DFT results

Compound	System	Method	Remark	Result
shandite Ni3Sn2S2	-	r2SCAN	-	lattice constant a (hexagonal axes) 5.503 Å; lattice constant c (hexagonal axes) 13.049 Å
Si4O5N2 on Si(001)	Si dangling bond (backed by three Si, a model of the Pb1 centre) with P in place of the Si near the interface, 1.1 Å into the Si from interface 2	HISS	one site in one model; one charge is only metastable; the same calculation in HSE06 missed its lab check	transition level above valence band of Si (+2/+1) -0.50 eV; transition level above valence band of Si (+2/0) -0.68 eV; transition level above valence band of Si (+1/0) -0.86 eV
Pt(111)/w-Al0.67Sc0.33N(0001)/Pt(111) capacitor in short circuit	8 cation planes thick, ordered alloy with zigzag chains of the rarer cation, fcc Pt strained to fit the film, abrupt single-domain model, with 1/3 N removed for each outermost cation at its top interface, polarized toward the top interface	PBEsol on r²SCAN+rVV10 geometries	the same calculation in HSE06 missed its lab check; a band edge may be pinned at the Fermi level	electron barrier (interface that the polarization points away from) 1.34 eV; electron barrier (interface that the polarization points toward) 0.13 eV; hole barrier (interface that the polarization points away from) 1.11 eV; hole barrier (interface that the polarization points toward) 2.32 eV
amorphous indium gallium zinc oxide with an atomic ratio of In:Ga:Zn = 3:1:1	O atom (bonded to 2 In and 1 Ga; to 2 In and 2 Ga without the defect; 3.73 Å from the defect) at interstitial H (charge -1; as a hydroxyl; nearest metals Ga at 2.4 Å, Zn at 2.7 Å, Ga at 2.8 Å, Zn at 2.8 Å and Zn at 3.0 Å)	r2SCAN	not checked against measurements; a learned potential made the glass; it may ionize in a larger cell; metals trap two of the electrons, and in HSE06 such forms are almost never as stable as charge +1; includes a lasting rearrangement of the glass; without the cell's charged background, about 0.2 eV higher per unit of positive charge; with the core hole its sign may differ	initial-state O 1s binding-energy shift (relative to its element's mean in the defect-free film) 0.13 eV; initial-state O 1s binding-energy shift (relative to the same atom without the defect) -0.04 eV
α-cristobalite SiO2 cut along the (101) plane and hydroxylated to 4.9 Q³ Si–OH groups per nm²	etch step (*O)3Si(NH2) + HCl(g) → (*O)2SiCl(NH2) + *OH (HCl breaking the Si-O back bond), lateral cell size: 1.63 nm²	HSE06-D3(BJ)//r²SCAN+rVV10	not checked against measurements	adsorption energy before reaction (negative if bound) -0.40 eV; reaction energy (from the separated reactants to the product) 1.00 eV; reaction energy (from the separated reactants to the product, at the best site found) 0.07 eV
gaseous SnMe(CF3)⁻	doublet, anion of: methyl(trifluoromethyl)tin	ωB97X-D3(BJ)	-	zero-point energy 1.289 eV
otherwise clean silicon (001)-(2×1) surface whose top atomic layer is germanium	reaction SiH2Cl* → SiHCl* + H* (decomposition of an adsorbed fragment; the group's H moves to a surface Ge atom that is three or more bonds from its site, and its Si atom bonds to a surface Ge atom that is three or more bonds from its site) at the two atoms of one dimer (Ge-SiH2Cl and Ge-Cl), 2.36 nm² simulation cell	rev-vdW-DF2//r²SCAN+rVV10	not checked against measurements	reaction energy (to the product, at the best site found) -0.10 eV
zinc blende Al0.67Sc0.33N with P on 8.33% of the anion sites	relaxed lattice parameters and positions (zero stress), one Al32Sc16P4N44 SQS, no configurational averaging	r²SCAN+rVV10	-	mean Bader charge of Al 2.46 e; mean Bader charge of Sc 1.88 e; mean Bader charge of N -2.27 e; mean Bader charge of P -2.22 e
splitting of a free, rearranged MoO2HCl⁺ ion into neutral MoO2Cl and a singly charged hydrogen cation	-	ωB97M-V//ωB97X-D3(BJ)	not checked against measurements	dissociation energy at 0 K 7.63 eV
interstitial C at the (113) twin boundary in C54 TiSi2	one solute per 0.72 nm² of boundary, lattice parameters ordered a < b < c	PBEsol	not checked against measurements	segregation energy from an interstitial site in bulk TiSi2 (negative if bound) (most stable site) -1.82 eV
amorphous indium gallium zinc oxide with an atomic ratio of In:Ga:Zn = 1:3:6	Zn atom (neighbours O at 1.93, 1.98, 2.07 and 2.09 Å; H at 1.83 Å; nearest metal Ga at 2.84 Å; 1.83 Å from the defect) at interstitial H (charge 0; as H on metal; nearest metals Zn at 1.8 Å, Zn at 1.8 Å, Ga at 2.9 Å, Ga at 2.9 Å and Zn at 3.2 Å)	LAK on r²SCAN geometries	a learned potential made the glass; the structure isn't a minimum in HSE06; the isotropic part lacks core polarization; this form is never the stable one in HSE06	isotropic ⁶⁷Zn hyperfine coupling -43.4 MHz; principal ⁶⁷Zn hyperfine value (smallest in size) -31.4 MHz; principal ⁶⁷Zn hyperfine value (middle in size) -46.0 MHz; principal ⁶⁷Zn hyperfine value (largest in size) -52.7 MHz
Cr + Ba system (two neutral atoms in free space)	lowest electronic state found, relative to the separated-atom limit	scalar-relativistic r²SCAN	not checked against measurements	interaction energy (0.3 Å apart) 8315.8 eV; interaction energy (0.35 Å apart) 5621.6 eV; interaction energy (0.4 Å apart) 3958.9 eV; interaction energy (0.45 Å apart) 2843.7 eV; interaction energy (0.5 Å apart) 2041.3 eV; interaction energy (0.6 Å apart) 1099.1 eV